Simulation summary

- TiW₃ (space group #12): DFT (PBEsol) calculated band gap 0.00 eV